{"formula": "RbKCu2F6", "sg": "I422", "case": "at 4 GPa", "xc": "GGA-PBEsol", "remark": "doubtful", "total magnetic moment per atom [Bohr magnetons per atom]": 0.03}
{"formula": "HNiOCl", "sg": "Cm, No. 8", "case": "120° spiral magnetic order", "xc": "BLYP", "total magnetic moment per atom [Bohr magnetons per atom]": 0.00}
{"formula": "Ti5Co3", "sg": "P4/mmm, No. 123", "case": "pressurized to 12 GPa", "xc": "DFT-LDA", "remark": "doubtful: the result may owe much to the strain of another method's geometry", "total magnetic moment per atom [Bohr magnetons per atom]": 0.00}
{"formula": "VO2 (vanadium dioxide)", "sg": "Fmm2, No. 42", "xc": "r²SCAN+D3(BJ)", "total magnetic moment per atom [Bohr magnetons per atom]": 0.27}
{"formula": "Lu2TiNbO7", "sg": "Cm", "xc": "GGA-PBEsol", "total magnetic moment per atom [Bohr magnetons per atom]": 0.09}
{"formula": "Co4Ni3Ga", "sg": "I4/mmm", "xc": "GGA-PBEsol", "total magnetic moment per atom [Bohr magnetons per atom]": 0.89}
{"formula": "RhNi7", "sg": "Fm-3m, No. 225", "xc": "WC", "total magnetic moment per atom [Bohr magnetons per atom]": 0.65}
{"formula": "Fe5Mn3", "sg": "I4/mmm", "xc": "MS-B86bl", "total magnetic moment per atom [Bohr magnetons per atom]": 1.66}
{"formula": "KMn2S2", "sg": "I4/mmm, No. 139", "xc": "r²SCAN", "remark": "doubtful", "total magnetic moment per atom [Bohr magnetons per atom]": 0.94}
{"formula": "V3NiCo4Si4", "sg": "Pm", "xc": "r²SCAN", "remark": "doubtful", "total magnetic moment per atom [Bohr magnetons per atom]": 0.28}
{"formula": "TiVPtS6", "sg": "Cm, No. 8", "xc": "MS-B86bl", "total magnetic moment per atom [Bohr magnetons per atom]": 0.11}
{"formula": "FeNi3Ag", "sg": "Cmcm", "xc": "GGA-PBEsol", "total magnetic moment per atom [Bohr magnetons per atom]": 0.93}
{"formula": "CoCr2TiSe6", "sg": "R3, No. 146", "xc": "r²SCAN", "total magnetic moment per atom [Bohr magnetons per atom]": 0.30}
{"formula": "UNI", "case": "freestanding sheet", "xc": "PBEsol+U", "total magnetic moment per atom [Bohr magnetons per atom]": 0.67}
{"formula": "La2Ru3CoZn4", "sg": "P-4m2, No. 115", "xc": "HSE12s", "remark": "doubtful", "total magnetic moment per atom [Bohr magnetons per atom]": 0.22}
{"formula": "FeCo2Rh", "sg": "I-4m2", "xc": "DFT-LDA", "total magnetic moment per atom [Bohr magnetons per atom]": 1.15}